Si, Ar_i, neutral, 1e20 defects/cm³; HSE06 (partly with r2SCAN force constants) + T-matrix and Boltzmann transport (remark: the same calculation in r2SCAN missed its lab check); thermal conductivity (lattice part, 200 K): 143 W/m·K; thermal conductivity (lattice part, 400 K): 71.6 W/m·K; thermal conductivity (lattice part, 600 K): 49.5 W/m·K
beta-Si3N4, Y_Si, charge -1, no free-carrier scattering, 1e20 defects/cm³, averaged over directions; r2SCAN + T-matrix and Boltzmann transport (remark: this method missed its lab check on dopants that give free carriers; the defect's scattering is probably a little low; this method makes the pure crystal's conductivity far too high); thermal conductivity (lattice part, 200 K): 69.4 W/m·K; thermal conductivity (lattice part, 400 K): 45.9 W/m·K; thermal conductivity (lattice part, 600 K): 35.4 W/m·K
cubic BAs (F-43m), Ni_B, charge -1, 2 unpaired electrons, no free-carrier scattering, 1e20 defects/cm³; PBEsol (partly with r2SCAN force constants) + T-matrix and Boltzmann transport (remark: the same calculation in r2SCAN missed its lab check on dopants that give free carriers; leaves out scattering by the defect's spin or reorientation; from a small supercell, whose images affect the defect strongly; sensitive to a small gap between the defect's levels); thermal conductivity (lattice part, 200 K): 99.6 W/m·K; thermal conductivity (lattice part, 400 K): 81.8 W/m·K; thermal conductivity (lattice part, 600 K): 70.3 W/m·K
beta-Ga2O3, Hf_Ga, octahedral Ga site, charge +1, no free-carrier scattering, 1e20 defects/cm³, averaged over directions; HSE06 (partly with r2SCAN force constants) + T-matrix and Boltzmann transport (remark: the same calculation in r2SCAN missed its lab check on dopants that give free carriers; the defect's scattering is probably a little low); thermal conductivity (lattice part, 200 K): 20.1 W/m·K; thermal conductivity (lattice part, 400 K): 9.97 W/m·K; thermal conductivity (lattice part, 600 K): 6.80 W/m·K